Simulation summary

r2SCAN+rVV10 run on AgInGe2As4 (I-4, tetragonal) finished: density ρ = 5.64 g/cm3, energy above the convex hull of competing phases = 52 meV/atom, atomisation energy per atom = 3.35 eV per atom, density of states at the Fermi energy = 0.00 per eV per atom
r2SCAN run on FePd6 (C2/m, monoclinic) finished: density ρ = 11.26 g/cm3, energy above the convex hull of competing phases = 10 meV/atom, atomisation energy per atom = 4.29 eV per atom, density of states at the Fermi energy = 0.74 per eV per atom
r2SCAN run on Gd2Co7-type La2Co7 finished: density ρ = 8.25 g/cm3, energy above the convex hull of competing phases = 91 meV/atom, atomisation energy per atom = 4.49 eV per atom, density of states at the Fermi energy = 0.90 per eV per atom
r2SCAN+rVV10 run on Au2CSe (P-1, triclinic) finished: density ρ = 11.11 g/cm3, energy above the convex hull of competing phases = 55 meV/atom, atomisation energy per atom = 4.50 eV per atom, density of states at the Fermi energy = 0.17 per eV per atom
r2SCAN run on BaTi3Ga5 (P6/mmm, hexagonal) finished: density ρ = 5.56 g/cm3, energy above the convex hull of competing phases = 169 meV/atom, atomisation energy per atom = 3.74 eV per atom, density of states at the Fermi energy = 0.44 per eV per atom
r2SCAN run on Cs4NaPbNS3 (P-1, triclinic) finished: density ρ = 4.02 g/cm3, energy above the convex hull of competing phases = 68 meV/atom, atomisation energy per atom = 3.00 eV per atom
r2SCAN run on TiFeBe4 (P63mc, hexagonal) finished: density ρ = 4.16 g/cm3, energy above the convex hull of competing phases = -53 meV/atom, atomisation energy per atom = 4.39 eV per atom
r2SCAN+rVV10 run on Bi2ZrSnS6 (P21/m, monoclinic), treated as non-magnetic finished: density ρ = 5.50 g/cm3, atomisation energy per atom = 4.14 eV per atom
r2SCAN+rVV10 run on MoSn3As6 (R-3m, rhombohedral) finished: density ρ = 6.53 g/cm3, energy above the convex hull of competing phases = 172 meV/atom, atomisation energy per atom = 3.45 eV per atom, density of states at the Fermi energy = 0.33 per eV per atom
r2SCAN+rVV10 run on NiHf2Te2 (P-3m1, trigonal) finished: density ρ = 8.98 g/cm3, energy above the convex hull of competing phases = 314 meV/atom, atomisation energy per atom = 5.13 eV per atom, density of states at the Fermi energy = 0.83 per eV per atom
r2SCAN+U run on Mn2AlO2F3 (P-4m2, tetragonal) finished: density ρ = 4.17 g/cm3, energy above the convex hull of competing phases = 193 meV/atom
r2SCAN+U run on Lu2Mn2O5 (Pnnm, orthorhombic) finished: density ρ = 7.59 g/cm3
r2SCAN+rVV10 run on In2SiO3 (Cmc21, orthorhombic) finished: density ρ = 4.70 g/cm3, energy above the convex hull of competing phases = 49 meV/atom, atomisation energy per atom = 5.13 eV per atom
r2SCAN+rVV10 run on LiScGeS4 (P4122, tetragonal) finished: density ρ = 3.05 g/cm3, energy above the convex hull of competing phases = 95 meV/atom, atomisation energy per atom = 4.40 eV per atom
r2SCAN run on Au6AlSi (P-1, triclinic) finished: density ρ = 14.16 g/cm3, energy above the convex hull of competing phases = 2 meV/atom, atomisation energy per atom = 3.74 eV per atom, density of states at the Fermi energy = 0.24 per eV per atom
r2SCAN run on CoPd2TlH (Pmmm, orthorhombic) finished: density ρ = 12.03 g/cm3, energy above the convex hull of competing phases = 182 meV/atom, atomisation energy per atom = 3.48 eV per atom, density of states at the Fermi energy = 0.23 per eV per atom